DFT results

hexagonal GaN, hydrogen–manganese complex (H$_\text{i}$–Mn$_\text{Ga}$), charge 0, spin 5/2, about C3v symmetry, nucleus: Ga with 4 N at 1.94 to 1.99 Å, 4.46 Å from the atom with the most spin; DD-PBE0 on HSE06 geometries; ⁶⁹Ga quadrupolar coupling constant C$_{Q}$ 9.95 MHz; spin density integrated over the atom's Voronoi cell 0.013 electrons